Computed values

According to PBEsol, the point defect Au_Fe in L21 MnFe2Si (1-in-16 replacement) has a lattice constant a of 5.573 Å, a mean distance from the doped site to its 8 nearest neighbours of 2.526 Å and a change in volume per atom of 2.797 %.